First-principles data

Task: estimate the DFT (PBEsol) result for randomly distributed Si_Mo substitutional defects in MoSi2 (I4/mmm) (Mo-site fraction 37%, overall site fraction 12.2/100) (remark: the lattice partly rebuilt itself on relaxing).
Answer: minimum interatomic distance r_min for Mo-Mo pairs 3.07 Å, minimum Mo–Si nearest-neighbor distance 2.46 Å and minimum interatomic distance r_min for Si-Si pairs 2.30 Å

Task: estimate the DFT (PBEsol) result for randomly placed Mo atoms on Ta sites in Ta2N (P-3m1) (3.0 per 100 lattice sites, or 5% of the Ta sites).
Answer: minimum interatomic distance r_min for Mo-Mo pairs 2.90 Å, minimum Mo–N nearest-neighbor distance 2.14 Å, minimum Mo–Ta nearest-neighbor distance 2.89 Å, minimum interatomic distance r_min for N-N pairs 2.98 Å, minimum N–Ta nearest-neighbor distance 2.11 Å and minimum interatomic distance r_min for Ta-Ta pairs 2.90 Å

Task: estimate the DFT (PBEsol) result for randomly distributed Al_Mo substitutional defects in Al5Mo (R-3c) (Mo-site fraction 38%, overall site fraction 6.2/100).
Answer: minimum interatomic distance r_min for Mo-Mo pairs 4.83 Å, minimum Mo–Al nearest-neighbor distance 2.67 Å and minimum interatomic distance r_min for Al-Al pairs 2.69 Å